Simulation summary

Q: What does hybrid DFT (HSE06) give for the (C_Si–F_C) defect complex in 4H-SiC in P63mc (on the hexagonal site of Si and the quasi-cubic site of C, and after taking an electron on the hexagonal site of C and the hexagonal site of Si, net spin 1 μB at charge -2 and 0 μB at charge -3, in a metastable form at charge -3) (remark: one charge is never the lowest (negative U); such values missed their lab check)?
A: The structural relaxation energy of the q = -2 state from the atomic positions of the q = -3 state is 0.45 eV, the Huang-Rhys parameter for charge state -2, from the relaxed geometry of charge state -3 is 9.8, the accepting-mode phonon energy ħΩ for charge state -2, along the -2/-3 configuration coordinate is 40 meV, the structural relaxation energy of the q = -3 state from the atomic positions of the q = -2 state is 0.47 eV, the Huang-Rhys parameter for charge state -3, from the relaxed geometry of charge state -2 is 11 and the accepting-mode phonon energy ħΩ for charge state -3, along the -2/-3 configuration coordinate is 38 meV.

Q: What does ωB97M-V//ωB97X-D3(BJ) give for gas-phase HBr activation by Co(CO)2(NO) through oxidative addition to yield CoHBr(CO)2(NO) (remark: this method missed its lab check on activation energies; spin-contaminated)?
A: The enthalpy of the singlet transition state relative to the separated reactants at 298 K is -8.7 kJ/mol.

Q: What does DFT (r2SCAN) give for an O atom (bonded to 4 In at 2.14 to 2.27 Å) in amorphous InZnO_x (In/Zn = 2/1) (defect-free, quenched sample 5) (remark: such values missed their lab check; a learned potential made the glass)?
A: The ¹⁷O quadrupolar coupling constant C_Q is 1.57 MHz and the quadrupolar asymmetry parameter η_Q is 0.84.

Q: What does DFT (r2SCAN) give for one impact of a neutral 35 eV Ar atom on bare Si0.5Ge0.5(100), with buckled dimers (p(2×2)) (incident along the normal, aimed at a point 0.1 Å from the highest Si atom, on a line that passes 0.10 Å from Si 0.9 Å below the top and 1.97 Å from Ge 3.1 Å below the top, slab at 0 K, at the moment of the greatest force on the projectile) (remark: not checked against measurements; one trajectory, not a mean)?
A: The P.E. w.r.t. the resting slab and a non-interacting projectile is 16.82 eV.